Within r2SCAN+rVV10, the reaction CH3* → CH3(g) (desorption of a radical) at a surface As adatom on otherwise clean GaAs(111)B-2×2 (an adjacent As free of adsorbates, cell area 1.66 nm²) is found to have a length of the As-C bond before it breaks of 1.99 Å.